vdW-DF3-opt2 run on GeNaSb (P63mc), biaxial ε∥ = +2%, (0001) plane finished: E(ε) − E(0) = 4.551 meV/atom, mean in-plane stress (negative in compression) = 1.305 GPa
DFT (r2SCAN) run on AgRbS4Sb2 (C2) (remark: without LO-TO splitting) finished: highest phonon wavenumber at q = 0 (without LO–TO splitting) = 348 cm-1
hybrid DFT (HSE06) run on Al4As3N (Amm2), biaxial ε∥ = +1%, (010) plane finished: volume = 19.4 Å^3/atom
DFT (PBEsol) run on Ir7Rh (Fm-3m) finished: ν_VRH = 0.240, isotropic aggregate VP = 5.676 km s⁻¹, polycrystalline transverse sound velocity = 3.319 km s⁻¹, ΘD (elastic) = 455.0 K
DFT (PBEsol) run on AlInPSb (Pmm2), biaxial ε∥ = -1%, (001) plane finished: E(ε) − E(0) = 1.583 meV/atom, mean in-plane stress (negative in compression) = -0.882 GPa
r²SCAN-L run on TaCr7 (I4/mmm) finished: volume = 12.2 Å^3/atom
AM05 run on NiSn2 (Fm-3m) (remark: doubtful) finished: average DOS within approximately ±0.4 eV of the Fermi level = 0.375 states/eV per atom
SevenNet-l3i5 (machine-learned potential) run on CuSr (R-3m), under uniaxial strain of -3% in the [0001] direction finished: volume = 30.9 Å^3/atom
SevenNet-l3i5 (machine-learned potential) run on Ga2Ni4ScY (P-6m2) finished: shear modulus (VRH average) = 39.57 GPa, Young's modulus (Voigt–Reuss–Hill average) = 106.9 GPa, single-crystal elastic constant C11 = 191.8 GPa, single-crystal elastic constant C12 = 108.7 GPa, single-crystal elastic constant C13 = 84.98 GPa, single-crystal elastic constant C33 = 148.4 GPa
DFT (r2SCAN) run on Bi2Ni (C2/m) finished: a-axis length = 13.02 angstrom, b = 4.059 angstrom, c lattice constant = 5.562 angstrom, theoretical density = 10.94 g/cm³, average nearest-neighbor distance = 2.683 angstrom, conventional unit cell angle β = 100.1 deg
hybrid DFT (HSE06) run on Ge2TeSe4S2 (C2) (remark: doubtful: it includes the strain energy of another functional's geometry) finished: formation enthalpy = -0.06 eV/atom
DFT (r2SCAN) run on Mo2Si8WZr (P4/mmm) finished: volume = 14.1 Å^3/atom